Crystal; Space group; Case; Method; Near-EF spin polarization [%]; Largest on-site spin moment [μB]
WCu5; R32; on the lattice of WPt5; DFT-PBEsol; 25.04; 0.693
ZnVF6; P312; -; r2SCAN+rVV10; 100; 0.874